CpH/Pt(111) | RPBE//rev-vdW-DF2 (remark: the same calculation in rev-vdW-DF2 missed its lab check on binding energies) | harmonic Gibbs free energy of adsorption at 10 Pa and 200 °C: 0.58 eV | harmonic Gibbs free energy of adsorption at 10 Pa and 300 °C: 0.87 eV | harmonic Gibbs free energy of adsorption at 10 Pa and 400 °C: 1.16 eV
AlCl2I adsorbed on the Al-terminated (110) surface of γ-TiAl | rev-vdW-DF2 (remark: this method missed its lab check on binding energies; some starts fell apart, so it may be short-lived) | harmonic Gibbs free energy of adsorption at 10 Pa and 200 °C: -0.77 eV | harmonic Gibbs free energy of adsorption at 10 Pa and 300 °C: -0.50 eV | harmonic Gibbs free energy of adsorption at 10 Pa and 400 °C: -0.24 eV
Zn(C2H5)2 adsorbed on Mo(110) | optB88-vdW//rev-vdW-DF2 (remark: the same calculation in rev-vdW-DF2 missed its lab check on binding energies; some starts fell apart, so it may be short-lived) | harmonic Gibbs free energy of adsorption at 10 Pa and 200 °C: -0.48 eV | harmonic Gibbs free energy of adsorption at 10 Pa and 300 °C: -0.22 eV | harmonic Gibbs free energy of adsorption at 10 Pa and 400 °C: 0.03 eV
N2H4 adsorbed on N/Ti-terminated TiN(100) | rev-vdW-DF2 (remark: this method missed its lab check on binding energies) | harmonic Gibbs free energy of adsorption at 10 Pa and 200 °C: 0.20 eV | harmonic Gibbs free energy of adsorption at 10 Pa and 300 °C: 0.45 eV | harmonic Gibbs free energy of adsorption at 10 Pa and 400 °C: 0.70 eV
NbBr5 adsorbed on Si-terminated NbSi2(10-12) | optB88-vdW//rev-vdW-DF2 (remark: the same calculation in rev-vdW-DF2 missed its lab check on binding energies; some starts fell apart, so it may be short-lived) | harmonic Gibbs free energy of adsorption at 10 Pa and 200 °C: -1.29 eV | harmonic Gibbs free energy of adsorption at 10 Pa and 300 °C: -1.01 eV | harmonic Gibbs free energy of adsorption at 10 Pa and 400 °C: -0.72 eV
Ti(CH3CH(CH3)O)4 adsorbed on Si-terminated C49-TiSi2(021) (axes a < c < b) | r²SCAN+rVV10//rev-vdW-DF2 (remark: the same calculation in rev-vdW-DF2 missed its lab check on binding energies) | harmonic Gibbs free energy of adsorption at 10 Pa and 200 °C: -0.38 eV | harmonic Gibbs free energy of adsorption at 10 Pa and 300 °C: -0.03 eV | harmonic Gibbs free energy of adsorption at 10 Pa and 400 °C: 0.32 eV
RuO2 adsorbed on Ru/Si-terminated CsCl-type RuSi(110) | RPBE//rev-vdW-DF2 (remark: the same calculation in rev-vdW-DF2 missed its lab check on binding energies; the surface itself rearranges) | harmonic Gibbs free energy of adsorption at 10 Pa and 200 °C: -2.17 eV | harmonic Gibbs free energy of adsorption at 10 Pa and 300 °C: -1.89 eV | harmonic Gibbs free energy of adsorption at 10 Pa and 400 °C: -1.60 eV
single-atom Cl adsorbate on the mixed Hf+N termination of HfN(100) | optB88-vdW//rev-vdW-DF2 (remark: the same calculation in rev-vdW-DF2 missed its lab check on binding energies; the program warned about an electronic state) | harmonic Gibbs free energy of adsorption at 10 Pa and 200 °C: -3.87 eV | harmonic Gibbs free energy of adsorption at 10 Pa and 300 °C: -3.67 eV | harmonic Gibbs free energy of adsorption at 10 Pa and 400 °C: -3.47 eV
Ru(cymene)(chd) adsorbed on Ru(10-11), chd: 1,3-cyclohexadiene, cymene: p-cymene | optB88-vdW//rev-vdW-DF2 (remark: the same calculation in rev-vdW-DF2 missed its lab check on binding energies) | harmonic Gibbs free energy of adsorption at 10 Pa and 200 °C: -0.57 eV | harmonic Gibbs free energy of adsorption at 10 Pa and 300 °C: -0.26 eV | harmonic Gibbs free energy of adsorption at 10 Pa and 400 °C: 0.03 eV
SiO_ads on tungsten (110) | RPBE//rev-vdW-DF2 (remark: the same calculation in rev-vdW-DF2 missed its lab check on binding energies) | harmonic Gibbs free energy of adsorption at 10 Pa and 200 °C: -1.56 eV | harmonic Gibbs free energy of adsorption at 10 Pa and 300 °C: -1.31 eV | harmonic Gibbs free energy of adsorption at 10 Pa and 400 °C: -1.06 eV
SiH2Cl2 on MnP-type RhSi(011), Si-terminated, in the b < a < c axis setting | optB88-vdW//rev-vdW-DF2 (remark: the same calculation in rev-vdW-DF2 missed its lab check on binding energies; some starts fell apart, so it may be short-lived) | harmonic Gibbs free energy of adsorption at 10 Pa and 200 °C: 0.61 eV | harmonic Gibbs free energy of adsorption at 10 Pa and 300 °C: 0.84 eV | harmonic Gibbs free energy of adsorption at 10 Pa and 400 °C: 1.06 eV
Si3H8 adsorbed on Ni/Si-terminated NiSi(111) | r²SCAN+rVV10//rev-vdW-DF2 (remark: the same calculation in rev-vdW-DF2 missed its lab check on binding energies; some starts fell apart, so it may be short-lived) | harmonic Gibbs free energy of adsorption at 10 Pa and 200 °C: 0.59 eV | harmonic Gibbs free energy of adsorption at 10 Pa and 300 °C: 0.84 eV | harmonic Gibbs free energy of adsorption at 10 Pa and 400 °C: 1.09 eV
ScCp3 adsorbed on Al/Sc-terminated Al3Sc(111) | optB88-vdW//rev-vdW-DF2 (remark: the same calculation in rev-vdW-DF2 missed its lab check on binding energies) | harmonic Gibbs free energy of adsorption at 10 Pa and 200 °C: -0.15 eV | harmonic Gibbs free energy of adsorption at 10 Pa and 300 °C: 0.13 eV | harmonic Gibbs free energy of adsorption at 10 Pa and 400 °C: 0.40 eV
AlCl3 adsorbed on Al-terminated RuAl(100) | r²SCAN+rVV10//rev-vdW-DF2 (remark: the same calculation in rev-vdW-DF2 missed its lab check on binding energies) | harmonic Gibbs free energy of adsorption at 10 Pa and 200 °C: -1.35 eV | harmonic Gibbs free energy of adsorption at 10 Pa and 300 °C: -1.09 eV | harmonic Gibbs free energy of adsorption at 10 Pa and 400 °C: -0.83 eV
Zn(C2H5)(acac)(ads) on Cu(111), acac: acetylacetonate | optB88-vdW//rev-vdW-DF2 (remark: the same calculation in rev-vdW-DF2 missed its lab check on binding energies) | harmonic Gibbs free energy of adsorption at 10 Pa and 200 °C: 0.00 eV | harmonic Gibbs free energy of adsorption at 10 Pa and 300 °C: 0.28 eV | harmonic Gibbs free energy of adsorption at 10 Pa and 400 °C: 0.56 eV
Al(hfac)Cl2 adsorbed on Al-terminated θ-CuAl2(001), hfac: hexafluoroacetylacetonate | r²SCAN+rVV10//rev-vdW-DF2 (remark: the same calculation in rev-vdW-DF2 missed its lab check on binding energies) | harmonic Gibbs free energy of adsorption at 10 Pa and 200 °C: -1.25 eV | harmonic Gibbs free energy of adsorption at 10 Pa and 300 °C: -0.94 eV | harmonic Gibbs free energy of adsorption at 10 Pa and 400 °C: -0.64 eV
CpH adsorbed on Ir(111) | RPBE//rev-vdW-DF2 (remark: the same calculation in rev-vdW-DF2 missed its lab check on binding energies) | harmonic Gibbs free energy of adsorption at 10 Pa and 200 °C: 0.44 eV | harmonic Gibbs free energy of adsorption at 10 Pa and 300 °C: 0.74 eV | harmonic Gibbs free energy of adsorption at 10 Pa and 400 °C: 1.03 eV
CH3 adsorbed on Si-terminated TiSi(210) (axes b < c < a) | RPBE//rev-vdW-DF2 (remark: the same calculation in rev-vdW-DF2 missed its lab check on binding energies) | harmonic Gibbs free energy of adsorption at 10 Pa and 200 °C: -0.15 eV | harmonic Gibbs free energy of adsorption at 10 Pa and 300 °C: 0.10 eV | harmonic Gibbs free energy of adsorption at 10 Pa and 400 °C: 0.35 eV
SiF2I2 on Ni-terminated delta-Ni2Si(100) (axes b < a < c) | optB88-vdW//rev-vdW-DF2 (remark: the same calculation in rev-vdW-DF2 missed its lab check on binding energies) | harmonic Gibbs free energy of adsorption at 10 Pa and 200 °C: -0.13 eV | harmonic Gibbs free energy of adsorption at 10 Pa and 300 °C: 0.14 eV | harmonic Gibbs free energy of adsorption at 10 Pa and 400 °C: 0.40 eV
TaI5 adsorbed on Si-terminated TaSi2(10-12) | rev-vdW-DF2 (remark: this method missed its lab check on binding energies; some starts fell apart, so it may be short-lived) | harmonic Gibbs free energy of adsorption at 10 Pa and 200 °C: -1.38 eV | harmonic Gibbs free energy of adsorption at 10 Pa and 300 °C: -1.09 eV | harmonic Gibbs free energy of adsorption at 10 Pa and 400 °C: -0.80 eV
Al(C2H5)2F(ads) on CoAl(110) with Al/Co termination | r²SCAN+rVV10//rev-vdW-DF2 (remark: the same calculation in rev-vdW-DF2 missed its lab check on binding energies; some starts fell apart, so it may be short-lived; the slab's lower magnetic state isn't used) | harmonic Gibbs free energy of adsorption at 10 Pa and 200 °C: -0.62 eV | harmonic Gibbs free energy of adsorption at 10 Pa and 300 °C: -0.32 eV | harmonic Gibbs free energy of adsorption at 10 Pa and 400 °C: -0.03 eV
AlH2Cl adsorbed on Al-terminated Al3Ta(110) | optB88-vdW//rev-vdW-DF2 (remark: the same calculation in rev-vdW-DF2 missed its lab check on binding energies) | harmonic Gibbs free energy of adsorption at 10 Pa and 200 °C: -0.75 eV | harmonic Gibbs free energy of adsorption at 10 Pa and 300 °C: -0.49 eV | harmonic Gibbs free energy of adsorption at 10 Pa and 400 °C: -0.23 eV
CH2NH(ads) on CoSi2(110) with Co/Si termination | optB88-vdW//rev-vdW-DF2 (remark: the same calculation in rev-vdW-DF2 missed its lab check on binding energies) | harmonic Gibbs free energy of adsorption at 10 Pa and 200 °C: -0.69 eV | harmonic Gibbs free energy of adsorption at 10 Pa and 300 °C: -0.43 eV | harmonic Gibbs free energy of adsorption at 10 Pa and 400 °C: -0.17 eV
C2H2 on Si-terminated NiSi2(111) | RPBE//rev-vdW-DF2 (remark: the same calculation in rev-vdW-DF2 missed its lab check on binding energies) | harmonic Gibbs free energy of adsorption at 10 Pa and 200 °C: 0.02 eV | harmonic Gibbs free energy of adsorption at 10 Pa and 300 °C: 0.29 eV | harmonic Gibbs free energy of adsorption at 10 Pa and 400 °C: 0.55 eV
Ni(dmap)2 adsorbed on Al/Ni-terminated NiAl(110), dmap: 1-dimethylamino-2-propoxide | r²SCAN+rVV10//rev-vdW-DF2 (remark: the same calculation in rev-vdW-DF2 missed its lab check on binding energies) | harmonic Gibbs free energy of adsorption at 10 Pa and 200 °C: -1.12 eV | harmonic Gibbs free energy of adsorption at 10 Pa and 300 °C: -0.85 eV | harmonic Gibbs free energy of adsorption at 10 Pa and 400 °C: -0.57 eV
HCN adsorbed on Rh(111) | r²SCAN+rVV10//rev-vdW-DF2 (remark: the same calculation in rev-vdW-DF2 missed its lab check on binding energies; the slab's lower magnetic state isn't used) | harmonic Gibbs free energy of adsorption at 10 Pa and 200 °C: -0.57 eV | harmonic Gibbs free energy of adsorption at 10 Pa and 300 °C: -0.32 eV | harmonic Gibbs free energy of adsorption at 10 Pa and 400 °C: -0.07 eV
F adatom on the Si-terminated (110) surface of Mo5Si3 | RPBE//rev-vdW-DF2 (remark: the same calculation in rev-vdW-DF2 missed its lab check on binding energies) | harmonic Gibbs free energy of adsorption at 10 Pa and 200 °C: -3.60 eV | harmonic Gibbs free energy of adsorption at 10 Pa and 300 °C: -3.39 eV | harmonic Gibbs free energy of adsorption at 10 Pa and 400 °C: -3.19 eV
SiH2Br2 adsorbate on a Mo/Si-terminated (110) slab of tetragonal MoSi2 | rev-vdW-DF2 (remark: this method missed its lab check on binding energies; a pose with a barely broken bond is lower; some starts fell apart, so it may be short-lived) | harmonic Gibbs free energy of adsorption at 10 Pa and 200 °C: -0.77 eV | harmonic Gibbs free energy of adsorption at 10 Pa and 300 °C: -0.51 eV | harmonic Gibbs free energy of adsorption at 10 Pa and 400 °C: -0.26 eV
CH3CCH_ads on nickel (111) | RPBE//rev-vdW-DF2 (remark: the same calculation in rev-vdW-DF2 missed its lab check on binding energies) | harmonic Gibbs free energy of adsorption at 10 Pa and 200 °C: -0.40 eV | harmonic Gibbs free energy of adsorption at 10 Pa and 300 °C: -0.13 eV | harmonic Gibbs free energy of adsorption at 10 Pa and 400 °C: 0.12 eV
CH3CCC(CH3)O(ads) on RhAl(110) with Al/Rh termination | rev-vdW-DF2 (remark: this method missed its lab check on binding energies) | harmonic Gibbs free energy of adsorption at 10 Pa and 200 °C: -1.28 eV | harmonic Gibbs free energy of adsorption at 10 Pa and 300 °C: -0.97 eV | harmonic Gibbs free energy of adsorption at 10 Pa and 400 °C: -0.66 eV
NH3 on Al-terminated Al3Ti(110) | r²SCAN+rVV10//rev-vdW-DF2 (remark: the same calculation in rev-vdW-DF2 missed its lab check on binding energies) | harmonic Gibbs free energy of adsorption at 10 Pa and 200 °C: 0.15 eV | harmonic Gibbs free energy of adsorption at 10 Pa and 300 °C: 0.36 eV | harmonic Gibbs free energy of adsorption at 10 Pa and 400 °C: 0.57 eV
cyclo[CH2CH2CH2CH2CH2] surface species on cobalt (0001) | r²SCAN+rVV10//rev-vdW-DF2 (remark: the same calculation in rev-vdW-DF2 missed its lab check on binding energies) | harmonic Gibbs free energy of adsorption at 10 Pa and 200 °C: 0.51 eV | harmonic Gibbs free energy of adsorption at 10 Pa and 300 °C: 0.75 eV | harmonic Gibbs free energy of adsorption at 10 Pa and 400 °C: 0.97 eV